DFT results

Within r2SCAN, crystalline Mg3Zr on amorphous Al2O3 with 7 O/nm² between them (remark: a learned potential made the glass) is found to have a vacuum work function of the separated metal slab of 3.465 eV and an unrelaxed W$_{sep}$ of 2.925 J/m^2.
Within r2SCAN, crystalline TiZrN$_2$ in contact with a-ZrO$_2$, with 7 interfacial O atoms per nm² (remark: a learned potential made the glass) is found to have a vacuum work function of the separated metal slab of 5.057 eV.
Within r2SCAN, Mg$_3$In in contact with a-Al$_2$O$_3$ (remark: a learned potential made the glass) is found to have a vacuum work function of the separated metal slab of 3.513 eV.
crystalline MoTaC$_2$ in contact with a-ZrO$_2$, with 2 interfacial O atoms per nm² was studied in r2SCAN (remark: a learned potential made the glass), where its vacuum work function of the separated metal slab equals 5.634 eV and its unrelaxed W$_{sep}$ equals 3.648 J/m^2.
Within r2SCAN, La$_3$Si in contact with a-HfO$_2$ (remark: a learned potential made the glass) is found to have a vacuum work function of the separated metal slab of 2.689 eV.
Within r2SCAN, largely disordered Ti$_3$Ba in contact with a-ZrO$_2$ (remark: a learned potential made the glass) is found to have a vacuum work function of the separated metal slab of 2.673 eV and an unrelaxed W$_{sep}$ of 4.539 J/m^2.
Within r2SCAN, W$_3$Zr in contact with a-HfSiO$_4$ (remark: a learned potential made the glass) is found to have a vacuum work function of the separated metal slab of 3.361 eV and an unrelaxed W$_{sep}$ of 2.087 J/m^2.
Within r2SCAN, crystalline ScTiN$_2$ in contact with a-HfO$_2$, with 2 interfacial O atoms per nm² (remark: a learned potential made the glass) is found to have a vacuum work function of the separated metal slab of 4.378 eV and an unrelaxed W$_{sep}$ of 3.679 J/m^2.
NiTi in contact with a-HfO$_2$ was studied in r2SCAN (remark: a learned potential made the glass), where its vacuum work function of the separated metal slab equals 3.591 eV and its unrelaxed W$_{sep}$ equals 3.144 J/m^2.
Within r2SCAN, largely disordered ScZn in contact with a-HfSiO$_4$, with 4.5 interfacial O atoms per nm² (remark: a learned potential made the glass) is found to have a vacuum work function of the separated metal slab of 3.412 eV.
Within r2SCAN, crystalline Re in contact with a-HfSiO$_4$, with 4.5 interfacial O atoms per nm² (remark: a learned potential made the glass) is found to have a vacuum work function of the separated metal slab of 5.204 eV and an unrelaxed W$_{sep}$ of 0.991 J/m^2.
crystalline IrPd on amorphous ZrO2 with 2 O/nm² between them was studied in r2SCAN (remark: a learned potential made the glass), where its vacuum work function of the separated metal slab equals 5.986 eV and its unrelaxed W$_{sep}$ equals 1.996 J/m^2.
largely disordered Tl on amorphous HfO2 with 4.5 O/nm² between them was studied in r2SCAN (remark: a learned potential made the glass), where its vacuum work function of the separated metal slab equals 4.269 eV.
crystalline MoNb on amorphous ZrO2 with 4.5 O/nm² between them was studied in r2SCAN (remark: a learned potential made the glass), where its vacuum work function of the separated metal slab equals 5.058 eV and its unrelaxed W$_{sep}$ equals 3.097 J/m^2.
crystalline WZn in contact with a-HfO$_2$ was studied in r2SCAN (remark: a learned potential made the glass), where its vacuum work function of the separated metal slab equals 4.124 eV and its unrelaxed W$_{sep}$ equals 2.337 J/m^2.
crystalline V$_3$MoC$_4$ in contact with a-ZrO$_2$, with 2 interfacial O atoms per nm² was studied in r2SCAN (remark: a learned potential made the glass), where its vacuum work function of the separated metal slab equals 4.857 eV and its unrelaxed W$_{sep}$ equals 3.196 J/m^2.
Within r2SCAN, La$_3$Fe in contact with a-ZrO$_2$ (remark: a learned potential made the glass) is found to have a vacuum work function of the separated metal slab of 2.708 eV.
Within r2SCAN, crystalline MoZrN$_2$ in contact with a-HfO$_2$, with 4.5 interfacial O atoms per nm² (remark: a learned potential made the glass) is found to have a vacuum work function of the separated metal slab of 5.278 eV.
crystalline Hf$_3$Ta in contact with a-HfO$_2$, with 4.5 interfacial O atoms per nm² was studied in r2SCAN (remark: a learned potential made the glass), where its vacuum work function of the separated metal slab equals 4.020 eV and its unrelaxed W$_{sep}$ equals 3.265 J/m^2.
Within r2SCAN, crystalline MoC in contact with a-Al$_2$O$_3$, with 4.5 interfacial O atoms per nm² (remark: a learned potential made the glass) is found to have a vacuum work function of the separated metal slab of 5.239 eV.
Within r2SCAN, crystalline TaC in contact with a-ZrO$_2$, with 4.5 interfacial O atoms per nm² (remark: a learned potential made the glass) is found to have a vacuum work function of the separated metal slab of 6.870 eV.
Within r2SCAN, largely disordered RuSc in contact with a-ZrO$_2$, with 4.5 interfacial O atoms per nm² (remark: a learned potential made the glass) is found to have a vacuum work function of the separated metal slab of 3.589 eV.
largely disordered BeW on amorphous Al2O3 with 7 O/nm² between them was studied in r2SCAN (remark: a learned potential made the glass), where its vacuum work function of the separated metal slab equals 4.705 eV.
Within r2SCAN, Os$_3$Ni in contact with a-HfO$_2$ (remark: a learned potential made the glass) is found to have a vacuum work function of the separated metal slab of 4.712 eV and an unrelaxed W$_{sep}$ of 2.167 J/m^2.